First-principles data

Within BLYP, the (001) facet of S-phase MgCuAl2 (10.6-Å-thick slab) (remark: doubtful: it includes the strain energy of another functional's geometry) is found to have a surface energy of 0.99 J/m².